{"formula": "Ti5PtBi2", "sg": "I4/mcm", "xc": "DFT-PBE", "heat of formation [eV atom⁻¹]": -0.35}